HfPtNi4 (space group F-43m), Co substituting for Pt, 1 in 4
functional: MACE-MPA-0 (machine-learned potential)
substitution energy: 1.49 eV

Bi<sub>2</sub>La<sub>3</sub>S (space group P-3m1, #164), C substitutional on S, 1 out of 4
functional: SOGGA
remark: doubtful: it includes the strain energy of another functional's geometry
substitution energy: 5.11 eV

B2 RuAl (space group Pm-3m), Hf substituting for Al, 1 in 16
functional: vdW-DF3-opt2
substitution energy: -0.43 eV

HNiOCl (space group Cm, #8), Sb substitutional on Ni, 1 out of 9
functional: PBEsol
substitution energy: 0.23 eV

LaAt<sub>3</sub>, I substitutional on At (2-fold site) in a sheet, 1 out of 24
functional: PET-MAD-S 1.6 (machine-learned potential)
substitution energy: -0.30 eV

SrMgZn2F8 (space group Cmmm), Al substituting for Zn, 1 in 8
functional: r²SCAN
remark: doubtful: a missing or small moment may come from starting with too little spin, or none
substitution energy: -2.23 eV

rock-salt indium mononitride, Ga substitutional on In, 1 out of 16
functional: PET-OMat-S (machine-learned potential)
substitution energy: -0.13 eV

Y<sub>2</sub>FrF<sub>7</sub> (space group Cmmm, #65), S substitutional on F (site 2 of 3), 1 out of 21
functional: r²SCAN+D3(BJ)
substitution energy: 5.60 eV